With r²SCAN, we obtain for slip by 1/3[11̄00] on the (0001) plane in GaN (P6₃mc) (in the glide set, with 10×10²⁰ free holes per cm³) (remark: not checked against measurements) an unstable stacking fault energy γ_usf with relaxation only normal to the slip plane of 1757 mJ/m², a normalized displacement at the GSFE curve maximum, with atoms relaxed only normal to the fault plane of 0.5, a theoretical shear strength from the maximum slope of the γ-surface slip path, with relaxation only perpendicular to the slip plane of 30.63 GPa and a generalized stacking fault energy (GSFE) at the end of the slip path, relaxed only normal to the fault plane of 51.9 mJ/m².

With HSE06 on r2SCAN geometries, we obtain for slip by 1/3[1̄1̄23] on the (112̄2) plane in Si (P6₃/mmc) (between atomic planes 1.23 Å apart) (remark: not checked against measurements; the cell has little or no gap) an unstable stacking fault energy γ_usf with relaxation only normal to the slip plane of 2597 mJ/m².

Calculations on slip by 1/3[21̄1̄0] on the (0001) plane in Cd (P6₃/mmc) with r²SCAN (remark: not checked against measurements; the true top may lie between two points) yield a γ_usf, relaxed parallel as well as perpendicular to the slip plane of 69.2 mJ/m² and a normalised shear displacement at the peak of the γ-line, relaxed laterally and along the normal of 0.35.

With HSE06 on r2SCAN geometries, we obtain for slip by 1/2[1-10] on (111) in ZnSe (F-43m) (in the shuffle set, with 2×10²⁰ free electrons per cm³) (remark: not checked against measurements) a γ_usf, relaxed parallel as well as perpendicular to the slip plane of 729 mJ/m².